Computed values

| compound | space group | case | functional | remark | result |
|---|---|---|---|---|---|
| tetragonal molybdenum disilicide | I4/mmm, no. 139 | P_{i} migration, path involves Si kick-out, forming P_Si | r2SCAN+rVV10 on rescaled r2SCAN geometries | not checked against measurements | [001] migration barrier ΔE_mig without zero-point vibrational energy (ZPVE) 1.34 eV; diffusion barrier along [001] with r2SCAN zero-point correction 1.32 eV |
| beta-Ga2O3 | C2/m | C on O's site next to interstitial H, on the O site with 3 Ga neighbours at a mean 1.91 Å, net spin 0 μB at charge +1 and 1 μB at charge 0, in a metastable form at charge +1 | HISS | a lower electronic state was found; one charge is never the lowest (negative U); one vibration describes it poorly; such values missed their lab check | Huang–Rhys factor in charge state +1, starting from the geometry of charge state 0 34; 1D effective phonon energy ħΩ, charge +1, +1/0 CCD 83 meV; 1D effective phonon energy ħΩ, charge 0, +1/0 CCD 61 meV |
| amorphous indium-zinc oxide (2:1 In:Zn) | - | Zn atom (bonded to 4 O; 3.86 Å from the defect) at an O vacancy (charge 0; the missing O was bonded to 4 In; nearest metals In at 1.4 Å, In at 2.0 Å, In at 2.4 Å, In at 2.8 Å and Zn at 3.7 Å) | r2SCAN | not checked against measurements; a learned potential made the glass; with the core hole its sign may differ | Zn 1s XPS binding energy shift (initial-state approximation) referenced to the mean of all Zn sites in the defect-free film -0.22 eV; initial-state Zn 1s core-level binding energy shift relative to the same atom in the defect-free structure -0.03 eV |
| gaseous GeMe2(NMe2) | - | name: (dimethylamido)dimethylgermanium | binary-encounter-Bethe (BEB) theory on G0W0 levels//ωB97X-D3(BJ) | not checked against measurements | total electron impact ionisation cross-section at 50 eV 18.6 Å²; total electron impact ionisation cross-section at 70 eV 19.3 Å²; total electron impact ionisation cross-section at 100 eV 18.5 Å²; total electron impact ionisation cross-section at 200 eV 14.3 Å²; total electron impact ionisation cross-section at 500 eV 8.20 Å²; total electron impact ionisation cross-section at 1000 eV 4.92 Å² |
| hexagonal tantalum diboride | P6/mmm, no. 191 | antimony diffusion via vacancies, occupying the Ta lattice site, associated with a missing Ta atom | PBEsol on r2SCAN geometries | not checked against measurements; activation energies built on it missed their lab check | barrier to migration parallel to the (001) plane 5.79 eV; upper bound on the barrier to 3D long-range migration, Em 8.04 eV; highest saddle-point energy for solute jumps, relative to the most stable solute–vacancy pair 2.01 eV |
| Sr,Ta co-doped antipolar orthorhombic Pbca ZrO2 with 3.12% Sr and 6.25% Ta on the cation sites | - | zero stress, one Zr29Ta2SrO64 special quasirandom structure (SQS) | PBEsol | not checked against measurements | pseudocubic lattice parameter, shortest axis 5.028 Å; bpc (apc ≤ bpc ≤ cpc) 5.080 Å; long-axis lattice parameter of the pseudocubic cell 5.252 Å |
| amorphous gallium-zinc oxide (2:1 Ga:Zn) | - | O atom (of a hydroxyl; neighbours Ga at 1.88 Å (which has 5 O), Zn at 2.01 Å (3 O); H at 0.969 Å; 0.97 Å from the defect) at interstitial H (charge -1; as a hydroxyl; nearest metals Ga at 2.4 Å, Zn at 2.5 Å, Zn at 3.1 Å, Ga at 3.1 Å and Zn at 3.2 Å) | LAK on r2SCAN geometries | such values missed their lab check; a learned potential made the glass; it may ionize in a larger cell; metals trap two of the electrons | ¹⁷O quadrupole coupling constant (C_Q) -7.12 MHz; η (EFG) 0.68 |
| amorphous In-Ga-Zn oxide (In:Ga:Zn = 2:1:3) | - | O atom (bonded to 2 In and 2 Zn; 2.98 Å from the defect) at interstitial H (charge -1; as H on metal; nearest metals Zn at 1.7 Å, Zn at 1.7 Å, Zn at 2.5 Å, Zn at 2.7 Å and In at 3.0 Å) | HSE06 on r2SCAN geometries | such values missed their lab check; a learned potential made the glass; usually not the lowest form at this charge; includes a lasting rearrangement of the glass | ¹⁷O quadrupole coupling constant (C_Q) 2.50 MHz |
| transition state of the gas-phase protolysis Hf(N(CH3)2)3Cp + HCOOH → Hf(N(CH3)2)3(HCOO) + CpH | - | on the singlet potential energy surface | ωB97X-D3(BJ) | - | bond-breaking Hf···C distance 2.61 Å; breaking-bond Hf-C MBO 0.73; bond-breaking H···O distance 1.27 Å; breaking-bond H-O MBO 0.42; length of the developing hafnium–oxygen bond 2.18 Å; Mayer bond index for the forming Hf-O bond 0.42 |
| Cl at the Σ3 (112)[1-10] twin (coherent, symmetric tilt) in bcc W | - | 1.36 at/nm² of solute | PBEsol | the same calculation in r2SCAN missed its lab check | E_seg at the most stable site (reference: most stable site in bulk W, negative = bound) -0.70 eV |
| cubic nickel monoaluminide | Pm-3m, no. 221 | free-standing [100] NW (diameter 2.33 nm), 104 atoms per unit cell, composition Al52Ni52 | r2SCAN | not checked against measurements | formation energy per atom relative to the parent bulk crystal at 0 K 0.283 eV per atom; excess energy per unit nominal surface area at 0 K 2.25 J/m2 |
| monoclinic hafnium oxide | - | lanthanum on the hafnium site neighboring an oxygen vacancy, most favourable atomic arrangement for each defect charge | r2SCAN | the supercell may bias an open shell's anisotropy; not checked against measurements | biaxial strain coefficient of the formation energy, (001) plane, tensile strain positive, charge state q = 0 -151 meV/%; slope of defect formation energy vs. axial tensile strain, uniaxial stress in the [100] direction, q = 0 -42 meV/% |
| fcc Ir Σ5 (001) twist grain boundary containing W | - | 1 solute atom per 0.74 nm² | r2SCAN | only its sign was checked against measurements | Rice-Wang strengthening energy per solute atom (positive = strengthening, negative = embrittling), solute in its most stable site on either fracture surface -0.16 eV; W_sep(segregated) − W_sep(clean), solute at the lowest-energy site on either fracture surface -0.03 J/m2 |
| Se-doped 2H-MoS2 (P63/mmc) with 2.08% of S sites substituted (7.7×10²⁰ cm⁻³) | - | neutral dopants periodically arranged in the layered bulk, cell fixed to the undoped r2SCAN+rVV10 one, spin-orbit interaction omitted | LAK on r2SCAN+rVV10 geometries | not checked against measurements | calculated host Eg without dopants 1.080 eV; calculated lowest unoccupied minus highest occupied band energy in the doped supercell over the k-point set 1.071 eV |
| the product complex of the gas-phase ligand exchange Ti(CH3)3F + Al(CH3)3 → Ti(CH3)4 + Al(CH3)2F | - | singlet | ωB97X-D3(BJ) | - | r(Al–F) for the bond made in the reaction 1.84 Å; Mayer bond order of the new Al–F bond made by the reaction 0.52 |
| amorphous indium-zinc oxide (5:1 In:Zn) | - | O atom (bonded to 4 In; 3.95 Å from the defect) at an O vacancy (charge +2; the missing O was bonded to 4 In; nearest metals In at 2.4 Å, In at 2.4 Å, In at 2.6 Å, In at 2.7 Å and In at 3.6 Å) | r2SCAN | such values missed their lab check; a learned potential made the glass | ¹⁷O quadrupole coupling constant (C_Q) 2.55 MHz; η (EFG) 0.83 |
| oxidation of the Si–Ge bond in Si(GeH3)2(OH)-GeH3 (a cluster model of SiGe) by aqueous H2O2 in the presence of HCl | - | extra explicit H2O: 3, etchant: 1 M and preassociated, oxidation: multistep | ωB97M-V/SMD//B3LYP-D4 | this method missed its lab check | electronic energy of the pre-reaction complex with respect to the separated reactants -42.5 kJ/mol; electronic energy of the first transition structure (Si–O formation accompanied by H transfer) measured from the reactants at infinite separation -6.1 kJ/mol; electronic energy of the adduct intermediate relative to the separated reactants -5.6 kJ/mol; electronic energy of the post-reaction complex with respect to the separated reactants -504.8 kJ/mol |
| gallium nitride | - | boron on the gallium site neighboring iron on the gallium site, charge 0, spin 5/2, about C1 symmetry, nucleus: Ga with 4 N at 1.94 to 1.95 Å, 3.17 Å from the atom with the most spin | PBEsol on HSE06 geometries | the isotropic part lacks core polarization | ⁶⁹Ga isotropic hyperfine coupling 9.93 MHz; Ga-69 dipolar hyperfine constant A_dip (A∥ = A_iso + 2A_dip) 1.33 MHz |
| a-Si2N2O with 1.7 NH2/nm², 3.4 OH/nm² and 3.4 NH/nm² | - | surface N atom (bonded to 3 H and Si; donating an H bond to Cl, donating an H bond to N; 0.5 Å below the adsorbate-free surface's top heavy atom) beside intact adsorbed BCl3, coverage 0.85 × 10¹⁴ cm⁻² | PBEsol ΔSCF on r2SCAN+rVV10 geometries | its lab check passed, but had no case like this; one small patch, and a learned potential made the glass; the surface is metastable, as it has a lower form; a bond of the surface opens | BE(N 1s) relative to E_vac of the surface prior to adsorption (single-line experimental calibration) 406.09 eV; ΔEB(N 1s) relative to the substrate line 3.80 eV |
| NF3 on the 2×1 reconstructed Si(100) surface terminated by one F per dimer atom | - | coverage 0.85 per nm², reacted: split into N (on Si) and 3 × F (on Si), 3 F-N bonds opened | r2SCAN+rVV10 | not checked against measurements; other products may be lower | reactive adsorption energy from the gas (negative if exothermic) -12.57 eV |
| cubic calcium fluoride | Fm-3m, no. 225 | Cr_{i} migration, path: the lowest for long-range travel, charge +3 | r2SCAN | not checked against measurements | migration energy 2.13 eV; migration volume ΔVm = ∂Em/∂P 6.1 Å³ |
| (2×1)-reconstructed Si0.5Ge0.5(100) surface with each dimer atom terminated by one chlorine atom | - | etch step (*Si)2GeCl2 → the surface without it + GeCl2(g) (GeCl2 leaving; once the site has reacted with 1 HCl), at the Ge that starts bonded to Cl at 2.17, Cl at 2.19, Si at 2.41 and Si at 2.43 Å, whose 2.43 Å bond breaks, whose 2.41 Å bond breaks, 1.22 nm² cell | HSE06-D3(BJ)//r2SCAN+rVV10 | r2SCAN+rVV10 missed its lab check on desorption; includes the strain of a crowded layer; one random arrangement of the alloy | reaction energy E_rxn with the separated products as the final state 2.41 eV; desorption energy of the gas-phase product 0.74 eV |
| tetragonal AlGaSb2 | P-4m2, no. 115 | zinc on the aluminum site, ordered alloy | r2SCAN+rVV10 with HSE06 band edges + a hydrogenic model with r2SCAN's band mass | spin-orbit coupling matters here, and is left out; this method missed its lab check | ε(0/−1) − Ev 0.02 eV; Ec − ε(0/−1) 1.07 eV |
| 4H-silicon carbide | P63mc, no. 186 | magnesium on the silicon site neighboring phosphorus on the carbon site, 4H polytype, charge -1, on the C site with 4 Si at 1.89 Å and the Si site with 4 C at 1.88 to 1.89 Å, atom: Mg with 4 C at 2.04 to 2.58 Å and 1 P at 2.32 Å, part of the defect | r2SCAN ΔSCF | such values missed their lab check, which had only other elements; the frozen core may make Mg's shifts 10 to 20% too large | Mg 2p core-level shift with respect to Mg_Si in the -2 charge state 0.52 eV; initial-state contribution to the Mg 2p core-level shift relative to substitutional Mg on the Si site in charge state -2 0.60 eV; final-state component of the Mg 2p CLS (vs. Mg_Si with q = -2) -0.08 eV |